DFT results

crystal  symmetry  theory  resistivity times mean free path along worst axis [×10⁻¹⁶ Ω m²]  spin polarisation of current [%]
SmTiGe  No. 139  r2SCAN  60.9  68